crystal  symmetry  system  theory  result
tetragonal Pr-Ga compound Pr<sub>9</sub>Ga<sub>4</sub>  I4/m, no. 87  (110)-oriented surface, terminated by half a layer of Ga over Pr and Pr and, on the other side, terminated by half a layer of Ga over Pr  r2SCAN  mean surface energy γ 1.01 J/m^2; half the trace of the mean surface stress tensor (tensile positive) 0.9 N/m
orthorhombic aluminum fluoride  Cmcm, no. 63  (110)-oriented surface, terminated by half a layer of Al<sub>2</sub>F<sub>2</sub> over 4 F  r2SCAN  energy of occupied surface states above the valence band maximum 1.17 eV; direction-averaged surface stress (tensile positive) 0.6 N/m
tetragonal Mg<sub>3</sub>CaSiN<sub>4</sub>  I4<sub>1</sub>/a, no. 88  hydrogen interstitial  HSE06  (−/+) defect level above the top of the valence band 2.30 eV; (−/+) defect level below the bottom of the conduction band 1.40 eV
Ba5P2O2  Ima2  O vacancy, site 4a at 0 0 0.4  DD-RSH-CAM  (+/2+) defect level above the top of the valence band 0.71 eV; (+/2+) defect level below the bottom of the conduction band 1.48 eV; (0/+) defect level above the top of the valence band 1.72 eV; (0/+) defect level below the bottom of the conduction band 0.47 eV; (−/0) defect level above the top of the valence band 1.98 eV; (−/0) defect level below the bottom of the conduction band 0.21 eV